AlC₃Nb₄ MAX phase, under uniaxial strain of -1.5% in the [11̄00] direction | PBEsol | volume: 13 Å³ per atom
B₄BaLi₈O₁₂Sr [No. 65] | HSE06@PBE | computed band gap: 5.7 eV
AsIn₂Sb [No. 25] | LDA+SOC | volume: 24 Å³ per atom
MoO₁₂S₃ [No. 148] | PET-OMAD-S (machine-learned potential) | lowest optical phonon at the zone centre (negative if imaginary): -269.6 cm⁻¹
Ti2SiGe [P2/m] | PBEsol | energy of formation: -0.6 eV per atom
Cs2LiPb3I9 [P-3m1] | PBE | density: 4.348 g/cm³ | mean distance to the nearest neighbour: 3.395 Å | lattice constant a: 9.020 Å | lattice constant c: 11.04 Å | mean distance from the Li site to its 12 nearest neighbours: 4.429 Å
O₇TeZn₄ [No. 216] | r2SCAN | computed smallest direct gap: 0.270 eV
In [Im-3m] | PBEsol+SOC | density of states within about 0.2 eV of the Fermi level: 0.484 states/eV per atom | mean Fermi velocity: 14.13 10⁵ m/s